First-principles data

Calculations on an O atom (bonded to 1 In, 1 Ga and 1 Zn; 3.62 Å from the defect) at an O vacancy (charge 0; the missing O was bonded to 2 In, 1 Ga and 1 Zn; nearest metals Zn at 1.5 Å, Ga at 1.6 Å, In at 2.3 Å, In at 2.6 Å and Zn at 3.8 Å) in a-InGaZnO₄ at a low density of 5.53 g/cm³ with LAK on r2SCAN geometries (remark: such values missed their lab check; a learned potential made the glass) yield an oxygen-17 quadrupolar coupling C_Q of -3.61 MHz.